Calculated properties

DD-PBE0 on HSE06 geometries predicts that Ru on Sn's site in rutile SnO2 in P42/mnm (charge +1, spin 3/2, about D2h symmetry) has a spin population summed over all O atoms of 0.80 electrons, a spin population summed over all Ru atoms of 2.17 electrons and a spin population summed over all Sn atoms of 0.04 electrons.
r2SCAN on HSE06 geometries gives the point defect Se_O in monoclinic ZrO2 (charge +3, spin 1/2, on the O site with 3 Zr at a mean 2.09 Å, about C1 symmetry) (remark: this charge is never the stable one) a spin population summed over all O atoms of 0.48 electrons, a spin population summed over all Se atoms of 0.46 electrons and a spin population summed over all Zr atoms of 0.07 electrons.